{"compound": "CsUF6", "space_group": "R-3", "method": "r2SCAN+U", "elastic constant (C15) [GPa]": -0.4}
{"compound": "Sr2CoPdO5", "space_group": "Cmc21", "method": "r2SCAN+U", "bulk over shear modulus": 1.67, "longitudinal sound speed [km/s]": 4.88, "transverse sound speed [km/s]": 2.81, "mean sound speed [km/s]": 3.12, "Debye temperature [K]": 396, "minimum lattice thermal conductivity [W/(m K)]": 1.1}